{"formula": "Na2CdSnS4", "sg": "I-42m", "case": "(001) surface, 13.1 Å film", "xc": "PET-OMat-S (machine-learned potential)", "surface energy [J/m2]": 0.59}